DFT results

BaS2 (Cmcm), (001) surface, 6.0 Å film | PBE+D3(BJ) | IP: 3.68 eV
ZrO2 (P42/nmc), (100) surface, 5.4 Å film | r2SCAN+rVV10 | IP: 5.01 eV
HfZrO4 (Cmmm), (100) surface, 10.4 Å film | DFT (PBE) | IP: 6.92 eV
RbAuS(100) surface (Cmcm, No. 63), slab thickness = 16.5 Å | PW91 | IP: 4.21 eV
Cd2SeTe (P3m1), (11-20) surface, 6.7 Å film | HSE06@PBE | IP: 6.06 eV
cotunnite (PbCl2) (Pnma), (010) surface, 6.7 Å film | DFT (PBE) | IP: 7.21 eV
Si<sub>3</sub>C<sub>2</sub>Ge(100) surface (C2, No. 5), slab thickness = 14.9 Å | DFT (PBE) | IP: 5.12 eV
Sn2SSe3 (Pm), sheet, 1 layer | PBE+D3(BJ) (remark: doubtful) | IP: 6.10 eV